[PBE] tetragonal cesium rubidium tin bromide (CsRbSn2Br6) (P4/mmm): direction-averaged hole mass mh (harmonic mean) = 0.069 m_e
[PBE] monoclinic Co3 Ge2 Pd1 Si2 (Pm): average distance from the Co site to the atoms in its nearest-neighbour shell = 2.544 Å
[PBEsol] orthorhombic ordered GaP0.25Sb0.75 (Pmm2) (remark: doubtful: the gap is so narrow that the bands may be crossed or inverted): calculated lowest direct band-gap energy E_dir = 0.019 eV
[vdW-DF2] cubic barium strontium chromium oxide (BaSrCr2O6) (Fm-3m), under biaxial strain of +2% in the (001) plane: density of states within about 0.2 eV of the Fermi energy = 0.751 states/eV per atom, maximum site-projected spin moment = 1.698 μ_B
[PBE+D3(BJ)] monoclinic Mo1 S2 Se2 W1 (Pm), +4.5% uniaxial deformation along [100], cell otherwise fixed: mean NN distance = 2.455 Å, smallest first-neighbour distance of tungsten = 2.417 Å, first-shell W bond distance (max.) = 2.560 Å
[PBEsol] trigonal gallium vanadium carbide (GaVC2) (P3m1), (0001) plane strained biaxially by +3.6%, remaining dimensions unchanged: mean NN distance = 1.982 Å
[mBJ] GeSi2 (C2/c): direction-averaged hole mass mh (harmonic mean) = 0.250 m_e
[LAK] tetragonal intermetallic CoPtAl2 (P4/mmm): density of states within about 0.2 eV of the Fermi energy = 0.293 states/eV per atom, ⟨vF⟩ = 7.656 10⁵ m/s, spin polarization near the Fermi level = 10.54 %, maximum site-projected spin moment = 1.151 μ_B
[PET-MAD-S 1.6 (machine-learned potential)] PbSnSSe (R3m), +2% biaxial strain in the (0001) plane: cell volume per atom = 27.6 Å^3/atom
[PBE] tetragonal MnS (manganese sulfide) (I-4m2), under biaxial strain of -1% in the (001) plane: calculated band gap = 1.13 eV
[r2SCAN] Ta3AlC2 (P63/mmc): enthalpy of formation = -0.67 eV atom⁻¹
[PBE] cubic lead germanide (PbGe) (F-43m): cell volume per atom = 34.2 Å^3/atom